Simulation summary

According to r2SCAN, La2NiGa12 [P4/nbm] has a permittivity at 633 nm (ε1) of 2.0 and a permittivity at 633 nm (ε2) of 27.

At the r2SCAN level, YPtAuGa₂ [P4/nmm] shows a permittivity at 633 nm (ε1) of -9.1 and a permittivity at 633 nm (ε2) of 12.

At the r2SCAN level, Mn6GaGe [P-6m2] shows a permittivity at 633 nm (ε1) of 1.4 and a permittivity at 633 nm (ε2) of 19.

At the r2SCAN level, La₂Mg₄RuAg [Amm2] shows a permittivity at 633 nm (ε1) of -5.2 and a permittivity at 633 nm (ε2) of 18.